[r²SCAN with HSE06 band edges] HfC/β-Ga₂O₃(010) Schottky contact (remark: this method failed its lab check): electron barrier = 0.08 eV, hole barrier = 4.11 eV
[r²SCAN+rVV10 with HSE06 band edges] hexagonal Hf(10-10)/monoclinic ZnWO₄(010) interface (remark: this method failed a lab check: a barrier's change between two metals on one substrate): electron barrier = 0.21 eV, hole barrier = 4.14 eV
[r²SCAN with HSE06 band edges] AuCu3 on Ge(111) (remark: this method failed its lab check): electron barrier = 0.71 eV, hole barrier = -0.06 eV
[r²SCAN+rVV10 with HSE06 band edges] P-3m1 PtTe2(0001) on P63/mmc MoSe2(0001) (remark: this method failed a lab check: a barrier's change between two metals on one substrate): electron barrier = 0.53 eV, hole barrier = 0.87 eV